DFT results

At the B2GP-PLYP-D3(BJ)//ωB97X-D3(BJ) level, gas-phase SbF homolysis to Sb and F (remark: not checked against measurements) shows a bond dissociation energy at 0 K of 4.12 eV.
At the ωB97M-V//ωB97X-D3(BJ) level, the gas-phase dissociation ZnH(NEt2) → ZnH + NEt2 (remark: not checked against measurements) shows a bond dissociation energy at 0 K of 3.04 eV.
At the PBE0-D3(BJ)//ωB97X-D3(BJ) level, the gas-phase dissociation InMe2 → InMe + CH3 (remark: not checked against measurements) shows a bond dissociation energy at 0 K of 1.12 eV.
At the PBE0-D3(BJ)//ωB97X-D3(BJ) level, the dissociation of SiCl₂I₂ into SiCl₂I and I in the gas phase (remark: not checked against measurements) shows a bond dissociation energy at 0 K of 2.95 eV.
According to r2SCAN-D4//ωB97X-D3(BJ), vapor-phase SiF₂(NiPr₂) splitting into neutral SiF₂ and NiPr₂ fragments (remark: not checked against measurements) has a bond dissociation energy at 0 K of 2.11 eV.
According to r2SCAN-D4//ωB97X-D3(BJ), the gas-phase dissociation ZrMe3 → ZrMe2 + CH3 (remark: not checked against measurements; a ground state's spin is unsure) has a bond dissociation energy at 0 K of 2.98 eV.
At the B2GP-PLYP-D3(BJ)//ωB97X-D3(BJ) level, the gas-phase dissociation MoCpMe(CO)3 → MoMe(CO)3 + Cp (remark: not checked against measurements) shows a bond dissociation energy at 0 K of 4.48 eV.
At the CCSD(T)//ωB97X-D3(BJ) level, the gas-phase dissociation WHF5 → WHF4 + F (remark: not checked against measurements) shows a bond dissociation energy at 0 K of 4.27 eV.
According to PBE0-D3(BJ)//ωB97X-D3(BJ), the unimolecular gas-phase decomposition of Al(NCO) to Al + NCO (remark: not checked against measurements) has a bond dissociation energy at 0 K of 5.18 eV.
According to r2SCAN-D4//ωB97X-D3(BJ), the gas-phase dissociation ZrCl3(NMe2) → ZrCl2(NMe2) + Cl (remark: not checked against measurements) has a bond dissociation energy at 0 K of 5.02 eV.
At the ωB97M-V//ωB97X-D3(BJ) level, the unimolecular gas-phase decomposition of Te(OH) to Te + OH (remark: not checked against measurements) shows a bond dissociation energy at 0 K of 2.61 eV.
At the r2SCAN-D4//ωB97X-D3(BJ) level, the gas-phase dissociation ZnMe2(OMe2) → ZnMe(OMe2) + CH3 (remark: not checked against measurements) shows a bond dissociation energy at 0 K of 2.97 eV.